According to PBEsol, SrMgSe2 (R-3m, No. 166) ((0001)-plane biaxial strain: +1.5%) has a calculated minimum vertical band gap of 2.039 eV.